HSE predicts that the (110) face of Ag9Cu (space group C2/m) (film thickness 11.2 Å) has a density of states within about 0.2 eV of the Fermi level of 0.252 states/eV per atom.

HSE predicts that Y2ScGe2 (space group P4/mbm) has a theoretical band gap of 0.0 eV.

r²SCAN+D3(BJ) gives a neutral Mg vacancy in KMgAuSe2 (space group P2/c) (30-atom cell) a theoretical widest gap near the Fermi level of 1.164 eV and a theoretical gap between filled and empty levels of 1.164 eV.

PBEsol+U gives cobalt-site tin in Ca3ScCoO6 (space group R-3c) (1 in every 4 substituted) a net spin moment of the cell of 11 μB and a largest spin moment on one atom of 3.013 μB.

HISS predicts that the (001) surface of ScGa2AlO6 (space group C2/c) (7.7 Å film) has a theoretical band gap of 5.0 eV.

GGA-PBEsol predicts that nitrogen-site oxygen (site 5 of 6) in BaWN3 (space group P1) (1 in every 18 substituted) (remark: doubtful) has a theoretical widest gap near the Fermi level of 0.366 eV.

r²SCAN gives MnFePt2Ni4 (space group Pmm2) a lattice constant a of 3.651 Å, a lattice constant b of 3.713 Å and a lattice constant c of 7.312 Å.

HSE06+D3 gives BiSbSe3 (space group Cm) a mean distance from Bi to its 6 nearest neighbours of 2.943 Å and a mean distance from Sb to its 6 nearest neighbours of 2.890 Å.

HSE gives the (110) surface of Ta8Co (space group I4/mmm) (20.3 Å film) a theoretical band gap of 0.0 eV.

r²SCAN predicts that TaIr2Ga (space group I4/mmm) has a lattice constant a of 4.028 Å, a lattice constant c of 7.416 Å, a density of 17.54 g/cm³, a mean distance to the nearest neighbour of 2.737 Å and a shortest distance between two atoms of 2.737 Å.

MACE-MPA-0 (machine-learned potential) gives S substituting for O in CuAuO2 (space group P63/mmc) (1 in 16) a substitution energy of 1.4 eV.

LDA gives the (11-20) face of Cd2HgSSe2 (space group P3m1) (film thickness 6.4 Å) an ionization energy of 5.6 eV.